DFT results

compound; symmetry; case; method; remark; result
monoclinic gallium oxide; -; defect pair of an aluminum-for-gallium substitution and a vacant gallium site, charge -1, spin 1, on the Ga site with 4 O at a mean 1.84 Å and the Ga site with 4 O at a mean 1.84 Å, about C2h symmetry, nucleus: O with 2 Ga at 1.97 Å, with the most spin, mean of 2 alike; HSE06 hybrid DFT; -; "isotropic hyperfine interaction with the oxygen-17 nucleus -23.8 MHz; electron–nuclear dipolar coupling constant T for ¹⁷O (A∥ = A_iso + 2T) -67.6 MHz; nuclear quadrupole coupling constant of ¹⁷O -14.6 MHz; asymmetry of the EFG tensor 0.31; Voronoi spin population of the atom 0.930 electrons; atomic s spin population ρs (PAW sphere) 0.013 electrons"
quartz (silica); #154; defect pair of an arsenic-for-silicon substitution and a hydrogen interstitial, charge +1, spin 1/2, about C1 symmetry, nucleus: O with 1 Si at 1.65 Å and 1 As at 1.72 Å, 1.72 Å from the atom with the most spin; HSE06 hybrid DFT; this charge is never the stable one; "isotropic hyperfine interaction with the oxygen-17 nucleus -46.6 MHz; electron–nuclear dipolar coupling constant T for ¹⁷O (A∥ = A_iso + 2T) -7.92 MHz; nuclear quadrupole coupling constant of ¹⁷O -8.35 MHz; asymmetry of the EFG tensor 0.25; Voronoi spin population of the atom 0.041 electrons; atomic s spin population ρs (PAW sphere) 0.005 electrons"
InGaZnO4; P2/m; interstitial F next to interstitial F, Ga and Zn ordered in rows, charge -1, spin 1/2, about Cs symmetry, nucleus: O with 2 Zn at 1.91 to 2.04 Å and 2 Ga at 1.93 to 2.05 Å, 2.44 Å from the atom with the most spin, mean of 2 alike; PBEsol on HSE06 geometries; this charge is never the stable one; "isotropic hyperfine interaction with the oxygen-17 nucleus -8.39 MHz; electron–nuclear dipolar coupling constant T for ¹⁷O (A∥ = A_iso + 2T) -14.0 MHz; nuclear quadrupole coupling constant of ¹⁷O -1.45 MHz; Voronoi spin population of the atom 0.082 electrons"
monoclinic hafnium oxide; -; cobalt interstitial, charge +1, spin 1, about Ci symmetry, nucleus: O with 1 Co at 2.04 Å and 3 Hf at 2.11 to 2.15 Å, 2.04 Å from the atom with the most spin, mean of 2 alike; r2SCAN on HSE06 geometries; in a test radical the isotropic part was over 25% off the all-electron value; "isotropic hyperfine interaction with the oxygen-17 nucleus -17.7 MHz; electron–nuclear dipolar coupling constant T for ¹⁷O (A∥ = A_iso + 2T) -3.68 MHz"
cassiterite (tin dioxide); -; carbon-for-oxygen substitution, charge -1, spin 1/2, about C2v symmetry, nucleus: O with 3 Sn at 1.99 to 2.12 Å, 2.72 Å from the atom with the most spin; HSE06 hybrid DFT; -; "isotropic hyperfine interaction with the oxygen-17 nucleus 7.30 MHz; electron–nuclear dipolar coupling constant T for ¹⁷O (A∥ = A_iso + 2T) -1.38 MHz; nuclear quadrupole coupling constant of ¹⁷O 5.83 MHz; asymmetry of the EFG tensor 0.19; Voronoi spin population of the atom 0.002 electrons; atomic s spin population ρs (PAW sphere) -0.001 electrons"
bixbyite indium oxide; -; sulfur-for-oxygen substitution, charge +1, spin 1/2, about C1 symmetry, nucleus: O with 4 In at 2.13 to 2.26 Å, 3.12 Å from the atom with the most spin; PBEsol on HSE06 geometries; this charge is never the stable one; "isotropic hyperfine interaction with the oxygen-17 nucleus -12.9 MHz; electron–nuclear dipolar coupling constant T for ¹⁷O (A∥ = A_iso + 2T) -9.12 MHz; nuclear quadrupole coupling constant of ¹⁷O -2.06 MHz; Voronoi spin population of the atom 0.058 electrons"
sinoite (disilicon dinitride oxide); -; defect pair of an aluminum-for-silicon substitution and a vacant nitrogen site, charge +1, spin 1/2, about C1 symmetry, nucleus: O with 2 Si at 1.59 to 1.67 Å, 3.65 Å from the atom with the most spin; PBEsol on HSE06 geometries; "this charge is never the stable one; not fully relaxed"; "isotropic hyperfine interaction with the oxygen-17 nucleus -40.3 MHz; electron–nuclear dipolar coupling constant T for ¹⁷O (A∥ = A_iso + 2T) -4.68 MHz; nuclear quadrupole coupling constant of ¹⁷O -5.31 MHz; Voronoi spin population of the atom 0.037 electrons"
ordered Hf0.5Zr0.5O2; #7; antimony-for-hafnium substitution, polar orthorhombic phase, Hf and Zr in alternate (001) planes, charge -2, spin 1/2, about C1 symmetry, nucleus: O with 1 Hf at 2.01 Å and 2 Zr at 2.08 to 2.17 Å, 2.17 Å from the atom with the most spin; PBEsol on HSE06 geometries; "this charge is never the stable one; a lower, rearranged state exists"; "isotropic hyperfine interaction with the oxygen-17 nucleus -0.34 MHz; electron–nuclear dipolar coupling constant T for ¹⁷O (A∥ = A_iso + 2T) -4.12 MHz; nuclear quadrupole coupling constant of ¹⁷O 0.52 MHz; Voronoi spin population of the atom 0.060 electrons"
HfSiO4 (hafnium silicate); #141; oxygen divacancy, charge -1, spin 1/2, about C1 symmetry, nucleus: O with 1 Si at 1.70 Å and 2 Hf at 2.09 to 2.22 Å, 4.15 Å from the atom with the most spin; PBEsol on HSE06 geometries; this charge is never the stable one; "isotropic hyperfine interaction with the oxygen-17 nucleus -17.6 MHz; electron–nuclear dipolar coupling constant T for ¹⁷O (A∥ = A_iso + 2T) -1.31 MHz; nuclear quadrupole coupling constant of ¹⁷O -2.79 MHz; Voronoi spin population of the atom 0.012 electrons"
sapphire (alumina); -; defect pair of a fluorine-for-oxygen substitution and a vacant oxygen site, charge 0, spin 1/2, about C1 symmetry, nucleus: O with 4 Al at 1.85 to 2.02 Å, 3.05 Å from the atom with the most spin; PBEsol on HSE06 geometries; -; "isotropic hyperfine interaction with the oxygen-17 nucleus -41.9 MHz; electron–nuclear dipolar coupling constant T for ¹⁷O (A∥ = A_iso + 2T) -5.13 MHz; nuclear quadrupole coupling constant of ¹⁷O 2.41 MHz; Voronoi spin population of the atom 0.040 electrons"
rutile titanium dioxide; #136; copper-for-titanium substitution, charge -2, spin 1/2, about C2h symmetry, nucleus: O with 2 Ti at 1.85 to 1.94 Å and 1 Cu at 1.97 Å, 1.97 Å from the atom with the most spin, mean of 2 alike; HSE06 hybrid DFT; -; "isotropic hyperfine interaction with the oxygen-17 nucleus -41.3 MHz; electron–nuclear dipolar coupling constant T for ¹⁷O (A∥ = A_iso + 2T) -10.9 MHz; nuclear quadrupole coupling constant of ¹⁷O 2.30 MHz; asymmetry of the EFG tensor 0.89; Voronoi spin population of the atom 0.062 electrons; atomic s spin population ρs (PAW sphere) 0.005 electrons"
diamond cubic silicon; #227; defect pair of a hydrogen interstitial and an oxygen interstitial, charge 0, spin 1/2, about Cs symmetry, nucleus: O with 2 Si at 1.62 to 1.65 Å, part of the defect, 2.99 Å from the atom with the most spin; DD-PBE0 on HSE06 geometries; "this charge is never the stable one; probably depends on the cell's size"; "isotropic hyperfine interaction with the oxygen-17 nucleus -8.14 MHz; electron–nuclear dipolar coupling constant T for ¹⁷O (A∥ = A_iso + 2T) -0.10 MHz; nuclear quadrupole coupling constant of ¹⁷O -4.52 MHz; Voronoi spin population of the atom 0.013 electrons"